Calculated properties

| Formula | Space group | Case | Method | Remark | Result |
|---|---|---|---|---|---|
| CsLi₃S₂ | P3̄m1 | +1% biaxial strain in the (0001) plane | PW91 | - | hole mass (harmonic mean over directions) 2.815 m_e |
| Ga2AlP3 | P3m1 | -1% biaxial strain in the (0001) plane | GGA-PBEsol | without LO-TO splitting | highest zone-center phonon 445 cm⁻¹ |
| AlBNP | P6̄m2 | at 2 GPa | HSE06@PBE | - | calculated band gap 1.2 eV |
| CuPt-ordered In₂PAs | - | - | PET-OMAD-S (machine-learned potential) | - | volume 27 Å³ per atom |
| InAgO | C2/m | - | r²SCAN | - | volume 20 Å³ per atom |
| zinc blende barium monosulfide | - | - | LDA | - | energy relative to the rocksalt structure 319.6 meV/atom |
| ilmenite-type zinc tin trioxide | R3̄ | - | rigid-ion Morse (force field) | - | energy relative to the Cm structure -171.8 meV/atom |
| La₇Ni₃ | P6₃mc | - | optB88-vdW | - | density of states within about 0.4 eV of the Fermi level 1.085 states/eV per atom |